DFT results

The (C_i + Sc_Si) complex in 4H-CSi (space group No. 186) (4H polytype, charge 0, spin 1/2, on the quasi-cubic site of Si, about Cs symmetry, nucleus: C with 4 Si at 1.87 to 1.89 Å, 3.01 Å from the atom with the most spin, mean of 2 alike) was studied in r2SCAN on HSE06 geometries, where its Voronoi atomic spin population ρ equals 0.020 electrons.

Pt on Ga's site in zinc-blende GaAs (space group F-43m) (charge +1, spin 1, about Cs symmetry, nucleus: As with 4 Ga at 2.45 to 2.46 Å, 6.16 Å from the atom with the most spin, mean of 2 alike) was studied in HSE06 (remark: the ground state is unsure; sensitive to the k-mesh), where its Voronoi atomic spin population ρ equals 0.026 electrons, its local s-channel spin population (PAW-sphere projection) equals 0.002 electrons and its atomic p spin population ρp (PAW sphere) equals 0.013 electrons.

Within DD-PBE0 on HSE06 geometries, the (H_i + W_Hf) complex in ordered Hf0.5Zr0.5O2 (space group No. 7) (polar orthorhombic phase, Hf and Zr in alternate (001) planes, charge +1, spin 1, about C1 symmetry, nucleus: Zr with 7 O at 2.03 to 2.27 Å, 3.37 Å from the atom with the most spin) is found to have a Voronoi atomic spin population ρ of 0.006 electrons.

Within DD-PBE0 on HSE06 geometries, the (Hf_Si + Hf_Si) complex in low quartz (O2Si) (charge +1, spin 1/2, about C1 symmetry, nucleus: Si with 4 O at 1.59 to 1.63 Å, 3.53 Å from the atom with the most spin) is found to have a Voronoi atomic spin population ρ of 0.000 electrons.

Within r2SCAN on HSE06 geometries, the (Sc_Hf + N_O) complex in o-HfO2 (space group No. 29) (charge +1, spin 1/2, on the O site with 3 Hf at a mean 2.10 Å, about C1 symmetry, nucleus: Sc with 6 O at 1.99 to 2.27 Å and 1 N at 2.08 Å, part of the defect, 2.08 Å from the atom with the most spin) (remark: the electron may be partly the host's own) is found to have a Voronoi atomic spin population ρ of 0.000 electrons.

The (Ni_i + Zn_Si) complex in Si (charge 0, spin 1, about C3v symmetry, nucleus: Si with 4 Si at 2.34 to 2.37 Å and 1 Ni at 2.59 Å, 2.59 Å from the atom with the most spin, mean of 3 alike) was studied in HSE06 (remark: the ground state is unsure), where its Voronoi atomic spin population ρ equals -0.004 electrons, its local s-channel spin population (PAW-sphere projection) equals -0.001 electrons, its atomic p spin population ρp (PAW sphere) equals -0.003 electrons and its d-orbital spin population in the atom's PAW sphere equals 0.003 electrons.

Co on Ge's site in diamond-cubic Ge (space group Fd-3m) (at the measured lattice, charge -2, spin 3/2, about Td symmetry, nucleus: Co with 4 Ge at 2.35 to 2.36 Å, part of the defect and with the most spin) was studied in PBEsol on HSE06 geometries, where its Voronoi atomic spin population ρ equals 1.724 electrons.

Within HSE06, the (Y_Al + Y_Al) complex in AlN (charge -1, spin 1/2, about Cs symmetry, nucleus: Al with 4 N at 1.86 to 1.94 Å, 3.08 Å from the atom with the most spin) is found to have a Voronoi atomic spin population ρ of 0.140 electrons, a local s-channel spin population (PAW-sphere projection) of 0.004 electrons, an atomic p spin population ρp (PAW sphere) of 0.017 electrons and a d-orbital spin population in the atom's PAW sphere of 0.013 electrons.